{"formula": "Sn3C4", "sg": "C2/m", "xc": "r2SCAN", "heat of formation [eV atom⁻¹]": 0.96}
{"formula": "KAl2TaO6", "sg": "R-3", "xc": "SCAN", "remark": "doubtful: it includes the strain energy of another functional's geometry", "heat of formation [eV atom⁻¹]": -2.90}